Calculated properties

| crystal | case | theory | remark | isotropic ¹¹⁹Sn hyperfine coupling a [MHz] | axial ¹¹⁹Sn hyperfine coupling b (A∥ = a + 2b) [MHz] |
|---|---|---|---|---|---|
| rutile SnO2 | substitutional Ga on the Sn site complexed with substitutional F on the O site, charge +1, spin 1/2, about Cs symmetry, nucleus: Sn with 6 O at 2.02 to 2.21 Å, 2.21 Å from the atom with the most spin | r²SCAN on HSE06 geometries | the isotropic part lacks core polarization | 121 | 5.85 |